amorphous MoO3 surface bearing 4.1 OH groups per square nanometer, a model of the native oxide on Mo metal, Mo(CO)6 adsorbed, in-plane cell area 1.46 nm², pressure of the gas 10 Pa; transition-state theory on rev-vdW-DF2//r²SCAN+rVV10 (remark: not checked against measurements; one patch of a glass that a learned potential made); log10(θ) at adsorption-desorption equilibrium for the intact molecule, 250 °C, reactions ignored -8.0
SiH4* on Si-terminated CoSi2(111) precovered with 16.1 Si*/nm², in-plane cell area 1.12 nm²; rev-vdW-DF2 (remark: this method missed its lab check on clean surfaces); Ead (negative = bound) -0.19 eV; coverage-induced change in adsorption energy from the clean surface (positive if weaker) 0.02 eV